Calculated properties

crystal, case, theory, remark, result
"antipolar o-ZrO2 (100) film (Pbca, freestanding, 6 cation layers thick)", "reference cell for hkl: 10.1 × 5.3 × 5.1 Å, adsorbate loading per face: 3 H2O per 27 Å²", r2SCAN+rVV10, not checked against measurements, mean cation–O bond length for 4-coordinate O at the surface 2.18 Å; avg. Bader charge of surface O (CN = 4) -1.35 e; average bond length of surface OH bonded to 1 metal atom 2.03 Å; average net charge from Bader analysis of surface OH coordinated to 1 metal center -0.66 e; ⟨M–OH⟩ bond length for surface OH shared by 2 metal centers 2.16 Å; mean net Bader charge of OH bridging 2 cations at the surface -0.69 e
"free-standing HfO2 slab (parent phase: polar orthorhombic Pca21, orientation: (111), cation layers: 2)", "spontaneous polarization along c, positive termination gains 1 F⁻ and negative termination has 1 O swapped for F, both per 45 Å²", r2SCAN+rVV10, not checked against measurements, average metal–oxygen bond distance for O bonded to 4 cations at the positively poled surface 2.17 Å; mean Bader partial charge on oxygen atoms bridging 4 cations at the face toward which the polarization points -1.34 e